Calculations on the second intermediate minimum on the reaction profile for Si–N scission by OH⁻ in the water-solvated silicon nitride model cluster Si(OH)₃-NHSiH₃ (1 further explicit water, etchant at 1 mol/L, associative path; at this point: adduct) with B3LYP-D4/C-PCM yield a Si–N distance to the leaving group of 2.098 Å.
Calculations on the nitrogen interstitial next to titanium on the hafnium site in monoclinic HfO₂ (net spin 0 μB at charge +3 and 1 μB at charge +2, in a metastable form at charge +3) with r2SCAN yield a ΔQ (+3/+2) of 2.40 amu^½ Å and a maximum atomic displacement between charge states +3 and +2 of 0.15 Å.
With rev-vdW-DF2, we obtain for Al(N(CH3)2)I2 adsorbed on Al/Cu-terminated θ-CuAl2(101) a minimum adsorbate–surface Al–Cu distance of 2.38 Å, a shortest adsorbate-surface Al-Al bond length of 2.86 Å, a minimum adsorbate–surface N–Al distance of 1.98 Å, a d(Al–N) in the adsorbate of 2.01 Å, a d(C–N) in the adsorbate of 1.49 Å and a longest aluminum-iodine bond length in the adsorbate of 2.60 Å.
Calculations on solute Ga atoms in cubic TaC [Fm-3m, #225] (rich limits set by the pure elements or spontaneous vacancies, ignoring other compounds) with optB86b-vdW on r2SCAN geometries (remark: not checked against measurements) yield an equilibrium activation energy for diffusion by the interstitial mechanism, relative to its most stable site (Ta-rich limit) of 8.35 eV and an equilibrium activation energy for diffusion by the interstitial mechanism, relative to its most stable site (C-rich limit) of 8.95 eV.
Calculations on the reaction [Cr(H₃SiO₄)(H₂O)₅]²⁺ ⇌ [Cr(H₃SiO₄)(OH)(H₂O)₄]⁺ + H⁺ in aqueous solution (ligand, in any protonation state: silicate) with ωB97M-V/C-PCM//B3LYP-D4 with no outer waters and a literature proton hydration energy (remark: the same calculation in ωB97M-V/SMD missed its lab check) yield a pKa (25 °C) of -5.4.
With r2SCAN on HSE06 geometries, we obtain for nitrogen on the oxygen site next to nitrogen on the oxygen site in rock-salt MgO (charge +1, spin 1/2, about D2h symmetry, nucleus: N with 1 N at 1.47 Å and 4 Mg at 1.97 to 2.25 Å, part of the defect and with the most spin, mean of 2 alike) (remark: this charge is never the stable one) a ¹⁴N quadrupole coupling constant e²qQ/h of -5.70 MHz and a N↑ − N↓ in the atom's Voronoi cell of 0.423 electrons.
With PBEsol on r2SCAN+rVV10 geometries, we obtain for the Pd(001)/PbTiO₃(001)/SrRuO₃(001) capacitor, listed top to bottom, with SrO-ended SrRuO₃ and tetragonal P4mm PbTiO₃, in short circuit (17 cation planes thick, ending in TiO2, cubic perovskite SrRuO3 and fcc Pd strained to fit the film, abrupt single-domain model, at the top electrode) (remark: the same calculation in r2SCAN+rVV10 missed its lab check; sensitive to spin; a band edge is near the Fermi level in r2SCAN+rVV10, so carriers may spill into the film; carriers spilled into the film in r2SCAN+rVV10, so barriers and fields reflect a pinned band edge, not the interface; includes any change in the interface's bonding) a change in electron barrier height on polarisation reversal (pointing away from the electrode minus towards it) of 0.84 eV.
Calculations on the reaction Ni(CH2CHCH2)(Cp)* → Ni(cyclo[CCHCHCHCH])(CH2CHCH2)* + H* on Si-terminated NiSi2(111) precovered with 15.6 Ni per nm² (1.15 nm² cell) with r2SCAN+rVV10//rev-vdW-DF2 (remark: the same calculation in rev-vdW-DF2 missed its lab check on clean surfaces' barriers; it binds differently on the clean surface) yield a change in transition-state energy from the clean surface, with both energies relative to the gas of -0.94 eV.
Calculations on a nitrogen monovacancy next to carbon on the silicon site in β-Si₃N₄ [P6₃/m, #176] (on the N site with 3 Si neighbours at a mean 1.74 Å, net spin 0 μB at charge -1 and 1 μB at charge -2, in a metastable form at charge -1) with HISS (remark: such values missed their lab check) yield a lattice relaxation energy in charge state -1, starting from the relaxed structure of charge state -2 of 0.96 eV, a mean number of phonons emitted (Huang–Rhys factor) on relaxing in charge state -1 from the charge -2 geometry of 11, an accepting-mode phonon energy ħΩ for charge state -1, along the -1/-2 configuration coordinate of 79 meV, a lattice relaxation energy in charge state -2, starting from the relaxed structure of charge state -1 of 0.97 eV, a mean number of phonons emitted (Huang–Rhys factor) on relaxing in charge state -2 from the charge -1 geometry of 11 and an accepting-mode phonon energy ħΩ for charge state -2, along the -1/-2 configuration coordinate of 79 meV.
Calculations on sodium on the aluminum site in w-AlN (charge +2, spin 1, about C3v symmetry, nucleus: N with 3 Al at 1.89 to 1.92 Å and 1 Na at 2.21 Å, with the most spin, mean of 3 alike) with HSE06 (remark: the ground state is unsure; may be spin-contaminated) yield a l = 1 component of the spin population in the atom's PAW sphere of 0.500 electrons.
Calculations on Bᵢ migration in cubic ScAl [Pm-3m, #221] with RPBE on rescaled r2SCAN geometries (remark: not checked against measurements; the whole cell distorts at a saddle, so it may depend much on the cell's size) yield a migration barrier for 3D diffusion without ZPE correction of 0.71 eV and an activation energy for three-dimensional migration including r2SCAN zero-point energy of 0.66 eV.
Calculations on gold on the aluminum site in α-Al₂O₃ [R-3c, #167] (net spin 0 μB at charge +2 and 1 μB at charge +1) with DD-r2SCAN (remark: such barriers missed their lab check, and real ones can be far lower) yield a classical h⁺ capture barrier (CCD curve crossing, q_initial = +1) of 0.32 eV and a hole capture barrier from Marcus theory (initial charge state +1) of 0.22 eV.